{"compound": "Ru(0001) (clean) vs. a-HfO2 (6.7 OH nm⁻²)", "system": "initial uptake of (cyclopentadienyl)tris(dimethylamido)hafnium after the inhibitor butylphosphonic acid (100 Pa; a full layer wherever it stays), under 10 Pa of precursor", "method": "transition-state theory on optB88-vdW//r2SCAN+rVV10 (no better than guessing on published processes)", "remark": "r2SCAN+rVV10 missed its lab check on sticking probabilities; first steps on ideal surfaces, not a film's selectivity; one patch of a glass that a learned potential made; this approach missed its lab check on selectivity; uptake on HfO2 is rough; uptake on Ru(0001) may be too low", "log10 of the uptake rate ratio of Ru(0001) to HfO2 at 150 °C": -72.3, "log10 of the uptake rate ratio of Ru(0001) to HfO2 at 250 °C": -58.5}